Simulation summary

## Fe2NiAl3 (space group P-3m1, trigonal)
WC results
remark: doubtful: it includes the strain energy of another functional's geometry
formation energy referenced to the Pm-3m phases of FeAl and NiAl: -24.55 meV per atom